Simulation summary

r2SCAN meta-GGA gives rhombohedral Zn7STe6 (R-3m) an atomic volume of 22.4 Å³/atom.
HSE06 hybrid DFT predicts that monoclinic ordered Cd0.75Hg0.25SnS (Cm) (uniaxial [001] strain of +1%) has a calculated bandgap energy of 0.00 eV.
DFT-LDA predicts that hexagonal InGaSe3 (P63/mmc) has an atomic volume of 24.0 Å³/atom.
PBEsol+D3 predicts that orthorhombic CaAl2Te4 (Cccm) has a calculated bandgap energy of 1.39 eV.